crystal; space group; case; method; remark; result; experiment
aluminum monoxycarbide; I-42d; uniaxial [100] strain of +1%; DFT (r2SCAN); -; "lattice parameter c 9.158 angstrom; density 3.047 g cm⁻³; ⟨dNN⟩ 1.922 angstrom; d_min(Al–first shell) 1.909 angstrom; maximum distance from Al to its first-shell neighbors 1.967 angstrom; average Poisson strain -0.385 %"; unstrained Al2CO (wurtzite, P63mc): density 3.09 g/cm³ (X-ray density)
B2Co2Hf; I4/mmm; -; WC; -; volume per atom 10 A^3/atom; -
SeZr; P4/nmm; -; hybrid DFT (HSE06); -; volume per atom 20 A^3/atom; -
BInLi2S4; I-4; -; HSE06+BSE; -; real part of the complex refractive index at 589 nm with excitonic effects 2.479; -
Ba2NaOSb; P4/mmm; -; MACE-MPA-0+D3(BJ) (machine-learned potential); without LO-TO splitting; highest phonon wavenumber at q = 0 (without LO–TO splitting) 232 cm^-1; -
NZr6; P-31m; -; HSE12s; -; DOS near EF (about ±0.2 eV) 0.587 states/eV per atom; -
NbIrCo; P63/mmc; at 4 GPa; DFT (r2SCAN); -; "lattice parameter a 4.213 angstrom; lattice parameter c 5.318 angstrom; density 13.98 g cm⁻³; ⟨dNN⟩ 2.508 angstrom; d_min(Co–first shell) 2.433 angstrom; maximum distance from Co to its first-shell neighbors 2.772 angstrom"; -
InO4Rb2Tl; P2/m; (010) biaxial strain, ε = +2%; DFT (PBEsol); -; static dielectric constant ε0 14; -
orthorhombic tin(II) selenide; Pnma; +2.25% shear, axes [010] and [100]; rVV10; without LO-TO splitting; highest phonon wavenumber at q = 0 (without LO–TO splitting) 173 cm^-1; -
CuFr5O2Te; P4/mmm; (110) biaxial strain, ε = -2%; DFT (r2SCAN); -; volume per atom 39 A^3/atom; -
BaMg2P2; I4/mmm; -; PET-OMAD-S (machine-learned potential); without LO-TO splitting; highest phonon wavenumber at q = 0 (without LO–TO splitting) 343 cm^-1; -
PrAlO3; R-3c; -; PBEsol+U; -; "DOS near EF (about ±0.2 eV) 0.872 states/eV per atom; electron spin polarization in an energy window around EF 100 %; highest spin moment of any atom 1.962 μ_B"; -
Lu2AuCuGe2; P3m1; -; DFT (PBEsol); without LO-TO splitting; highest phonon wavenumber at q = 0 (without LO–TO splitting) 214 cm^-1; -
FeGeK2Te4; I-42m; -; DFT (LDA); -; highest spin moment of any atom 2.975 μ_B; -
calcium titanium oxide; R-3; -; PET-OMAD-S (machine-learned potential); -; B0 142 GPa; CaTiO3 (Pnma): bulk modulus 176 GPa
ZnNbF6; P312; +0.8% biaxial strain in the (0001) plane; DFT (r2SCAN); -; lattice strain perpendicular to the (0001) planes -0.604 %; -
Ag2As4Ba3Cd2; P-3m1; -; DFT (PBEsol); -; B0 52 GPa; -
Cu2LaMg; Fm-3m; -; DFT (r2SCAN); without LO-TO splitting; highest phonon wavenumber at q = 0 (without LO–TO splitting) 202 cm^-1; -
lead zirconium oxide; Imma; -; TM; -; calculated energy gap 2.1 eV; -
LaNiO3; Imma; -; MS-PBEl; -; DOS near EF (about ±0.4 eV) 0.262 states/eV per atom; -
AlB3N4; P-4m2; -; DD-r2SCANH; -; calculated minimum direct band gap 5.642 eV; -
silver bismuthate; C2/m; -; DFT (r2SCAN); -; "density 7.921 g cm⁻³; ⟨dNN⟩ 2.162 angstrom; lattice parameter a 5.718 angstrom; b 9.785 angstrom; lattice parameter c 6.095 angstrom; β angle of the conventional unit cell 116.2 °"; AgBiO3 (ilmenite-type, R-3): density 8.18 g/cm³ (296 K, from unit cell, neutron powder diffraction)
calcium pyroantimonate; C2/m; -; TASK; doubtful; orientationally averaged effective hole mass (harmonic average) 2.536 m₀; -
H2ILi; Pmmn; -; HSE06+D3; without LO-TO splitting; highest phonon wavenumber at q = 0 (without LO–TO splitting) 4355 cm^-1; -
Cs2H6Pt; Fm-3m; -; DFT (PBEsol); -; "ν (Hill average) 0.328; polycrystalline longitudinal sound velocity 2.208 km/s; S-wave velocity of the polycrystalline material 1.117 km/s; ΘD (elastic) 139.1 K"; -
sodium aluminium hydride; Cmcm; -; DFT (PBEsol); -; ΔEf -0.1 eV atom⁻¹; NaAlH4 (I41/a): formation enthalpy -115.5 kJ/mol, or -0.1995 eV/atom (298 K)
In3AlP3Sb; Cm; -; hybrid DFT (HSE06); -; lowest zone-centre optic mode frequency (negative when imaginary) 43.26 cm^-1; -
W2NbVTe8; Imm2; -; PET-OMat-S (machine-learned potential); doubtful: it includes the strain energy of another functional's geometry; alloy formation enthalpy from the P-6m2 parent compounds WVTe4 and WNbTe4 -4.387 meV atom⁻¹; -
CaZn3Se4; Pm; -; GW (G₀W₀@HSE06); -; calculated energy gap 2.9 eV; -
ZrV2C2; R-3m; -; MACE-MPA-0 (machine-learned potential); -; ΔEf -0.5 eV atom⁻¹; -
Cl6GeRbSc; P312; (10-10) biaxial strain, ε = -0.75%; hybrid DFT (HSE06); -; "calculated minimum direct band gap 4.449 eV; elastic strain energy 0.165 meV atom⁻¹; average in-plane normal stress (+ tensile, − compressive) -0.111 GPa"; -
ordered SrS0.2Se0.8; I4/mmm; at p = 1 GPa; DFT (PBEsol); -; lowest zone-centre optic mode frequency (negative when imaginary) 42.33 cm^-1; -